Simulation summary

crystal; symmetry; case; method; remark; result; experimental value
TiS2; P63/mmc; -; rev-vdW-DF2; -; "D(E) averaged from about 0.2 eV below to about 0.2 eV above E_F 0.376 states/eV per atom; Hill shear modulus 18.89 GPa; isotropic Young's modulus in the Voigt–Reuss–Hill (VRH) scheme 49.84 GPa; total energy relative to the octahedrally coordinated 1T polytype 153.6 meV/atom; Poisson's ratio (Hill) 0.319"; -
SrPb5Te6; C2/m; +3% biaxial strain in the (001) plane; DFT (r2SCAN); -; volume 36 A^3/atom; -
lutetium iron cobalt carbide (LuFe2CoC); P4/mmm; -; DFT (r2SCAN); -; heat of formation 0.0 eV/atom; -
Co-Pd-Pt-Ni compound Co2PdPtNi5; P-1; P-1 atomic arrangement with 0% mixed pairs; HSEsol; doubtful: it includes the strain energy of another functional's geometry; relative energy E_rel (reference: Cm ordering) -3.001 meV/atom; -
RuAgF6; R-3; +2.4% uniaxial strain along [0001], other dimensions held; hybrid DFT (HSE06); -; "max. atomic spin moment m_s 2.272 μ_B; strain energy per atom -0.284 meV/atom; uniaxial stress σ (positive in tension) 0.360 GPa"; -
C4H4N8; P21/c; at 1 GPa; HSE06+D3; -; CBM effective mass 1.58 mₑ; -
lutetium bismuth aluminum oxide (LuBiAl2O6); P4/mmm; -; rev-vdW-DF2; -; theoretical min. direct gap 3.156 eV; -
Au2SnSb2; R-3m; +3% biaxial strain in the (0001) plane, other dimensions held; MACE-MPA-0 (machine-learned potential); -; "strain energy per atom 16.04 meV/atom; average of the two in-plane principal stresses (tension taken as positive) 3.192 GPa"; -
B2 IrAl; Pm-3m; at 16 GPa; DFT (r2SCAN); -; "cell parameter a 2.939 Å; crystallographic density D_x 14.34 g cm⁻³; average nearest-neighbor distance 2.545 Å; shortest Ir–neighbor distance in the first coordination shell 2.545 Å; longest Ir bond length in the first coordination shell 2.545 Å; volumetric strain -5.418 %"; "IrAl (B2, Pm-3m) at ambient pressure: a = 2.977 Å; IrAl (Pm-3m) at ambient pressure: density = 13.709 g/cm³ (X-ray)"
Ti2Pt3S4Se6; P3m1; P = 4 GPa; r2SCAN+D3(BJ); -; volume 19 A^3/atom; -
CV2; P-3m1; +1.2% strain applied along the [0001] axis; DFT (r2SCAN); -; "cell parameter a 2.871 Å; unit cell dimension c 4.556 Å; crystallographic density D_x 5.815 g cm⁻³; average nearest-neighbor distance 2.020 Å; shortest C–neighbor distance in the first coordination shell 2.020 Å; longest C bond length in the first coordination shell 2.020 Å"; unstrained CV2 (Mo2C type, P-3m1): a = 2.9, c = 4.587 Å, density = 5.75 g/cm³ (x-ray)
Ta2Ag; Fmmm; -; DFT-PBEsol; without LO-TO splitting; highest Γ-point phonon frequency 176 cm⁻¹; -